Calculated properties

- clean alpha-phase Al$_2$O$_3$(0001) substrate after CO adsorption, adsorbed without dissociation, 0.73/nm²: rev-vdW-DF2//r²SCAN+rVV10 adsorption energy, negative when adsorption is favourable -0.68 eV
- Ga(NMe2)3 adsorbed on α-cristobalite SiO2(101) with 4.9 single silanols per nm², coverage 0.61 per nm², intact: r²SCAN+rVV10 (remark: this method missed its lab check; counts from the monomer, though the vapour can be largely dimers; at best metastable, as a reacted form is lower in r2SCAN+rVV10) adsorption energy, negative when adsorption is favourable -1.41 eV
- O2 adsorbed on Ru(0001) precovered with 2.0 tmm per nm², 1.02 nm² cell, tmm: trimethylenemethane: optB88-vdW//rev-vdW-DF2 (remark: the same calculation in rev-vdW-DF2 missed its lab check on clean surfaces; an adsorbed state may be short-lived; it may split as it lands) surface binding energy of the adsorbate, E$_b$ (negative if bound) -2.47 eV
- thiophene adsorbed on Si(100)-(2×1), with one Cl on each dimer atom, adsorbed without dissociation, 0.85/nm²: RPBE-D3//r²SCAN+rVV10 (remark: not checked against measurements) adsorption energy, negative when adsorption is favourable -0.26 eV
- HCOOH adsorbate on a fluorinated m-HfO$_2$(-111) slab, 18.3 F atoms/nm², adsorbed without dissociation, 0.76/nm²: ωB97M-V//r²SCAN+rVV10 (remark: not checked against measurements; the surface is metastable, as it has a lower form; a bond of the surface opens) adsorption energy, negative when adsorption is favourable -1.28 eV